Computed values

According to r²SCAN+rVV10, Rh substituting for Pd in LaPd2F8 [C2/m] (1 in 6) has a total spin moment m_s of the cell of 0.002 Bohr magnetons and a maximum local spin moment of 0.412 Bohr magnetons.
At the LDA level, a Sn_{Al} center in tetragonal SrTiPt2Al [I-4m2, #119] (1 in every 5 substituted) shows a DOS within ~0.4 eV of E_F of 0.899 states/eV per atom.
According to HSE12s, rhombohedral AuCrTe2(10-10) surface [R-3m, #166] (10.3 Å thick film) (remark: doubtful: this k-mesh is coarse for a metal) has a work function of 5.09 eV.
At the MS-PBEl level, an Y_{Zr} center in tetragonal dizirconium silicide (Zr2Si) [I4/mcm, #140] (Y doping level: 25%) shows a DOS within ~0.4 eV of E_F of 0.891 states/eV per atom.
At the HSE06 level, a Fe_{Mg} center in tetragonal Mg2CuAlSe4 [I-42m, #121] (1 in every 8 substituted) shows a computed maximum gap around the Fermi energy of 2.631 eV, a computed ε(lowest unoccupied) − ε(highest occupied) of 2.631 eV, a total spin moment m_s of the cell of 4 Bohr magnetons and a maximum local spin moment of 3.549 Bohr magnetons.
According to HSE06, a He_{i}^{0} center in hexagonal Hf4GePN2 [P-6m2, #187] (32 atoms per supercell, pure elements as reference) (remark: doubtful: it includes the strain energy of another functional's geometry) has a defect formation enthalpy ΔH_f of 3.03 eV.
According to BEEF-vdW, NiSeS5F2 [P1] (remark: doubtful) has a direction-averaged hole mass m_h (harmonic mean) of 1.365 m_0.
At the r²SCAN+D3(BJ) level, a Mo_{Y} center (12-fold site) in tetragonal YSi3 [I4/mmm, #139] (1 in every 8 substituted) shows a substitution energy of 3.49 eV.
According to PBEsol, rhombohedral La4InGa3(11-20) surface [R-3m, #166] (10.6 Å thick film) (remark: doubtful: the cells may differ in a second way, such as a distortion that only some of them made, so their differences needn't come from the stated change) has a specific surface energy of 0.89 J/m².
At the HSE06 level, the (100) surface of Y8Ti [I4/mmm] (10.4 Å film) shows a work function of 3.10 eV.
According to PBEsol, a film, in (010) orientation, of IrRhAl4 (ca. 7 Å thick, in the ordered crystal's own setting, outermost Al sites occupied by Co) has a computed energy band gap of 0.00 eV.
According to AM05, a Ta_{Mo} center in rhombohedral W7Mo [R-3m, #166] (1 in every 4 substituted) (remark: doubtful: it includes the strain energy of another functional's geometry) has a substitution energy of -0.53 eV.
At the PET-OMat-S (machine-learned potential) level, tetragonal V4Cr5 [I4/mmm, #139] shows a bulk modulus of 208 GPa.
According to PBEsol, tetragonal Ba5Sr4Mg(101) surface [P4/mmm, #123] (8.6 Å thick film) has a specific surface energy of 0.44 J/m².
At the AM05 level, Ti4C3Ge [P63/mmc] (remark: doubtful: it includes the strain energy of another functional's geometry) shows a formation energy of -0.95 eV per atom.
At the PBEsol+D3(BJ) level, monoclinic NaLiCaBr4 [Cm, #8] shows a direction-averaged hole mass m_h (harmonic mean) of 1.326 m_0, an isotropic shear modulus μ (Hill approximation) of 10.05 GPa, a Young's modulus (Voigt–Reuss–Hill average) of 26.64 GPa, a maximum zone-centre vibrational frequency of the computational cell of 309.1 1/cm, a polycrystalline Poisson's ratio ν (Hill average) of 0.326 and a polycrystalline longitudinal sound velocity of 3.279 km s⁻¹.